First-principles data

| Formula | Space group | Functional | Remark | Relative total energy (P43212 phase taken as zero) [meV per atom] |
|---|---|---|---|---|
| SiO2 | I41/amd | PBE+D3(BJ) | doubtful: it includes the strain energy of another functional's geometry | 8.86 |
| BC8 Ge | - | PET-OMat-S (machine-learned potential) | - | -16.94 |